Calculated properties

WOCl₄* dissociation to WOCl₃* + Cl* over Cl-precovered (6.4 nm⁻²), Si-terminated tetragonal WSi₂(112) (1.24 nm² cell) was studied in optB88-vdW//rev-vdW-DF2 (remark: the same calculation in rev-vdW-DF2 missed its lab check on clean surfaces' barriers; the layer has a lower arrangement that the search missed; the surface itself rearranges; may include a further rebuilding of the surface; the clean surface was searched harder than the layer; only an estimate, as no saddle converged; it binds differently on the clean surface; the clean surface's value is doubtful), where its ΔΔE_TS (covered − clean, each vs. gas phase) equals 2.08 eV.
A surface Hf atom (bonded to 4 F and 4 O; 2.2 Å below the adsorbate-free surface's top heavy atom) beside intact adsorbed trisilylamine on surface-fluorinated (1̄11)-oriented monoclinic HfO₂ (fluorine areal density 18.3 nm⁻²) (coverage 0.76 per nm²) was studied in r²SCAN+rVV10 (remark: the surface is metastable, as it has a lower form; a bond of the surface opens), where its shortest Hf–F bond equals 1.90 angstrom, its longest Hf–F bond length equals 2.22 angstrom, its shortest Hf–O bond equals 2.10 angstrom and its longest Hf–O bond length equals 2.41 angstrom.
AlP (F-43m) with Mg on 3.12% of the Al sites (7.6×10²⁰ cm⁻³) (periodic array of neutral dopants, at the undoped r2SCAN lattice, no spin-orbit coupling) was studied in DFT-r2SCAN (remark: not checked against measurements), where its free-hole density normalized to the dopant density (p/N_dop) equals 1.
Within r²SCAN+rVV10 on rev-vdW-DF2 geometries, an ordered monolayer of the amine C10H6F17N (R-NH2 → RNH2*, R = 1H,1H,2H,2H-perfluorodecyl) on clean GaN(101̄0) surface (2.03 molecules per nm², 1 per cell) (remark: not checked against measurements; protons moved, so the layer isn't quite the equation's product) is found to have a ΔE_rxn per molecule (vs uncoated surface + gas, negative if favourable) of -3.22 eV.
Within rev-vdW-DF2, RuF₅* → RuF₄* + F* on Ru(0001) precovered with 13.8 Al/nm² (1.02 nm² cell) (remark: this method missed its lab check on clean surfaces' barriers; further bonds break past the saddle) is found to have a transition-state energy relative to the gas-phase reactant of -6.75 eV and a ΔΔE_TS (covered − clean, each vs. gas phase) of -2.61 eV.
One Ar atom captured by the Ti monovacancy in orthorhombic SiTi [No. 62] was studied in PBEsol on rescaled r²SCAN geometries (remark: not checked against measurements; the small cell strains the interstitial, raising its energy), where its common logarithm of the vacancy content per matrix atom that puts half of the Ar in Ar–vacancy complexes at 100 °C equals -60.5, its common logarithm of the vacancy content per matrix atom that puts half of the Ar in Ar–vacancy complexes at 400 °C equals -33.8 and its common logarithm of the vacancy content per matrix atom that puts half of the Ar in Ar–vacancy complexes at 800 °C equals -21.5.
Ba-doped tetragonal (P42/nmc) Hf₀.₅Zr₀.₅O₂ with Ba on 6.25% of cation sites and compensating vacancies on 3.12% of O sites (clamped to the polar phase's (001) plane at 0% biaxial strain, in its own lowest orientation, one quasi-random Hf15Zr15Ba2O62 cell) was studied in DFT-PBEsol (remark: not checked against measurements; the tetragonal cell is distorted, and is tetragonal only on average), where its shortest edge length of the pseudo-cubic unit cell equals 5.033 angstrom, its bpc (apc ≤ bpc ≤ cpc) equals 5.114 angstrom and its longest edge of the pseudocubic cell equals 5.286 angstrom.
Within DFT-r2SCAN, hexagonal AlNTi₂ [No. 194] (MAX-phase structure, in tension along [10-10], other stresses relaxed) is found to have a deformation energy ΔE at 30% strain in tension of 472.8 meV/atom.
Within DFT-HSE06, Si on Al's site in α-Al2O3 [R-3c] (net spin 0 μB at charge -1 and 1 μB at charge -2) (remark: it has rearranged away from the named sites; such values missed their lab check) is found to have a reorganisation energy λ for q = -1, starting at the q = -2 equilibrium geometry of 2.24 eV, a Huang–Rhys factor in charge state -1, starting from the geometry of charge state -2 of 47, an effective phonon energy at charge -1, -1/-2 configuration coordinate of 43 meV, an effective phonon energy at charge -2, -1/-2 configuration coordinate of 40 meV and a PL FWHM (0 K, hole capture, initial charge -2) of 0.66 eV.
Within r²SCAN+rVV10, a C atom (bonded to 3 H and C; one of 2 alike) of intact adsorbed AlMe2(OiPr) on hydroxylated monoclinic ZrO2(-111), with 4.5 bridging OH per nm² (coverage 0.75 per nm²) (remark: a bond of the surface opens) is found to have a C-H bond distance of 1.09 angstrom, a carbon–carbon bond length of 1.52 angstrom and a perpendicular height above the outermost heavy atom of the adsorbate-free substrate of 2.4 angstrom.
A free-standing 0.2 nm thick (11-20) film of Cu2Al3 [P-3m1] (1 atomic layer) was studied in RPBE on rescaled r²SCAN geometries, where its DOS at EF equals 0.601 states/(eV atom).
The 11 O atoms (those within 4 Å of the defect) at interstitial H (charge -1; as H on metal; nearest metals Ga at 1.7 Å, Ga at 1.8 Å, Ga at 2.6 Å, Zn at 2.7 Å and In at 3.1 Å) in amorphous oxide with a metal composition of In:Ga:Zn = 1:4:1 was studied in DFT-r2SCAN (remark: not checked against measurements; a learned potential made the glass; usually not the lowest form at this charge; without the cell's charged background, about 0.2 eV higher per unit of positive charge), where its mean initial-state O 1s core-level shift (CLS) in binding energy vs. the same atoms without the defect equals -0.09 eV.
Cleavage along the (112̄0) plane of hexagonal B₂Ti [No. 191] (AlB2-type structure, cut between atomic planes 1.51 Å apart, with Ti and B outermost on both sides) was studied in DFT-r2SCAN, where its energy per unit area to pull the two half-crystals rigidly apart by 1.05 Å equals 5.781 J/m2, its energy per unit area to pull the two half-crystals rigidly apart by 1.4 Å equals 6.966 J/m2, its energy per unit area to pull the two half-crystals rigidly apart by 1.9 Å equals 7.731 J/m2, its energy per unit area to pull the two half-crystals rigidly apart by 2.6 Å equals 8.219 J/m2, its energy per unit area to pull the two half-crystals rigidly apart by 3.6 Å equals 8.457 J/m2 and its decohesion energy for complete rigid separation equals 8.523 J/m2.
A hydroxyl's O at interstitial H (charge +1) in InGaZnO₄ in a low-density amorphous state at 5.53 g/cm³ was studied in r²SCAN with a full core hole (remark: such values missed their lab check; a learned potential made the glass; some sites aren't minima in HSE06; some sites include a lasting rearrangement of the glass), where its photon energy at which the O K-edge cross-section first reaches 0.25 Mb, averaged over the 5 sites bonded to 2 In and 1 Zn (1 eV broadening, calibrated to the measured ZnO peak) equals 533.33 eV, its onset energy E_onset of the O K absorption edge at 0.25 Mb (average of the 3 sites with a first coordination shell of 3 In, 1 eV broadening, calibrated against the measured ZnO peak) equals 532.99 eV, its photon energy at which the O K-edge cross-section first reaches 0.25 Mb, averaged over the 4 sites bonded to 1 In and 1 Ga (1 eV broadening, calibrated to the measured ZnO peak) equals 533.25 eV, its onset energy E_onset of the O K absorption edge at 0.25 Mb (average of the 3 sites with a first coordination shell of 1 In, 1 Ga and 1 Zn, 1 eV broadening, calibrated against the measured ZnO peak) equals 533.62 eV, its site-averaged O K-edge XANES centroid (37 sites, range 528–548 eV, broadening 1 eV, aligned to the experimental ZnO peak) equals 539.36 eV and its O K-edge XANES centroid energy (min. of 37 sites, range 528–548 eV, broadening 1 eV, calibrated to the expt. ZnO peak) equals 538.89 eV.
Within G0W0@ωB97X-D3(BJ)//ωB97X-D3(BJ), gaseous SeCl(OtBu) (name: (tert-butoxo)chloroselenium) is found to have an ionisation energy of occupied level 7, counted from the highest, degenerate levels grouped of 13.2 eV, an ionisation energy of occupied level 8, counted from the highest, degenerate levels grouped of 13.5 eV, an ionisation energy of occupied level 9, counted from the highest, degenerate levels grouped of 13.9 eV, an ionisation energy of occupied level 10, counted from the highest, degenerate levels grouped of 14.6 eV, an ionisation energy of occupied level 11, counted from the highest, degenerate levels grouped of 15.9 eV and an ionisation energy of occupied level 12, counted from the highest, degenerate levels grouped of 16.4 eV.
the gas-phase ion-pair formation e⁻ + LaH(tBu)2 → La(tBu)2⁺ + H⁻ + e⁻ was studied in ωB97M-V//ωB97X-D3(BJ) (remark: not checked against measurements), where its thermodynamic threshold energy at 0 K equals 6.70 eV.
An O atom (in CO; bonded to C; one of 2 alike) of the adsorbed product of the step Co(C5H5)(CO)* → Co(C5H5)* + CO* (earlier: CoCp(CO)2 dissociates at its bond to CO) on bare Rh(111) (coverage 1.01 per nm²) was studied in r²SCAN ΔSCF on r²SCAN+rVV10 geometries (remark: not checked against measurements; may be in another magnetic state; the product may have lower forms), where its ΔEB(O 1s) + Φ(adsorbate-free surface), relative to gaseous (C5H5)Co(CO)2, O bonded to C equals -3.49 eV, its initial-state part of the O 1s shift (relative to O bonded to C in gaseous CoCp(CO)2, after adding the adsorbate-free surface's work function) equals -0.33 eV and its final-state (screening) part of the O 1s shift (relative to O bonded to C in gaseous CoCp(CO)2, after adding the adsorbate-free surface's work function) equals -3.16 eV.
A Nb dopant on a Ga site in beta-Ga₂O₃ [No. 12] (on the Ga site with 6 O neighbours at a mean 2.00 Å, net spin 0 μB at charge +2 and 1 μB at charge +1) was studied in DFT-HSE06 (remark: the host also self-traps holes; such barriers missed their lab check, and real ones can be far lower), where its classical hole trapping barrier from configuration-coordinate potential energy curves, defect charge +1 before capture equals 1.09 eV and its ΔEb for h⁺ capture (Marcus), initial charge state +1 equals 0.92 eV.
A Zn atom (bonded to 4 O; 2.50 Å from the defect) at interstitial H (charge +1; as a hydroxyl; nearest metals Zn at 2.3 Å, Zn at 2.4 Å, Zn at 2.5 Å, Zn at 2.6 Å and In at 2.8 Å) in amorphous oxide with a metal composition of In:Ga:Zn = 1:3:6 was studied in DFT-r2SCAN (remark: not checked against measurements; a learned potential made the glass; includes a lasting rearrangement of the glass; without the cell's charged background, about 0.2 eV higher per unit of positive charge; with the core hole its sign may differ), where its ΔEB(Zn 1s, initial state) with respect to the pristine-film Zn average equals 0.32 eV and its Zn 1s binding energy shift in the initial-state approximation, relative to the same atom without the defect equals 0.17 eV.
Within r²SCAN+rVV10, polar orthorhombic (Pca21) Hf0.5Zr0.5O2 with La on 12.5% of the cation sites and compensating vacancies on 3.12% of the O sites ((111) film at +2% biaxial strain, one quasi-random Hf14Zr14La4O62 cell, uniform polarization reversal with oxygen crossing the cation planes, through Pbcm) (remark: not checked against measurements; the polar phase is strongly distorted; includes an atom's hop to another site) is found to have a polarization switching barrier of 182.2 meV per formula unit, a relative energy of the reversed state (initial state = 0, dopants not redistributed) of 36.1 meV per formula unit, a spontaneous polarization Ps (half the switched charge along c) of 78.0 μC/cm² and an OOP spontaneous polarization of 44.1 μC/cm².
The reaction SiH2Cl2(g) → SiH2Cl* + Cl* (dissociative adsorption; SiH2Cl goes to the In adatom and Cl to the In rest atom) at an adatom and the nearest rest atom (bare In and bare In) on clean (2×2)-reconstructed InN(0001) with indium adatoms (1.30 nm² cell) was studied in r²SCAN+rVV10, where its TS distance between the Si and In atoms that become bonded equals 3.04 angstrom, its TS distance between the Cl and In atoms that become bonded equals 2.78 angstrom, its TS bond length of the Si–Cl bond that is cleaved equals 2.16 angstrom and its lower bound on the size of the imaginary frequency along the reaction coordinate at the TS equals 139 1/cm.
Within r²SCAN+rVV10, Si(111)-H surface (one H on each top Si atom) at an adsorbed HCl coverage of 2.6 per nm² (1.15 nm² cell) (remark: a rebuilt layer, which a real surface needn't reach) is found to have a pre-modification mean Bader charge of surface Si that becomes bonded to 1 added H of 0.45 e and a post-modification mean Bader charge of surface Si bound to 1 added H of 1.15 e.
Within HSE06 on r²SCAN geometries, a Ga atom (bonded to 3 O and 1 H; to 4 O without the defect; 1.52 Å from the defect) at an O vacancy holding one H (charge +1; as H on metal; the missing O was bonded to 3 Ga; nearest metals Ga at 1.5 Å, Ga at 1.9 Å, Ga at 3.4 Å, Ga at 3.6 Å and Ga at 3.6 Å) in amorphous In-Ga-O with In:Ga = 1:5 (remark: such values missed their lab check; a learned potential made the glass; includes a lasting rearrangement of the glass) is found to have a ⁷¹Ga QCC (C_Q) of -34.5 MHz.
A C atom (bonded to H and 2 C; one of 3 alike) of intact adsorbed pyridine on chlorine-passivated Si₀.₅Ge₀.₅(100)-2×1 surface (one Cl on each dimer atom) (coverage 0.82 per nm²) was studied in r²SCAN+rVV10 (remark: one random arrangement of the alloy; a bond of the surface opens), where its C-H bond distance equals 1.08 angstrom, its C-C bond length (min) equals 1.38 angstrom, its maximum bond distance r_max(C–C) equals 1.39 angstrom and its perpendicular height above the outermost heavy atom of the adsorbate-free substrate equals 2.0 angstrom.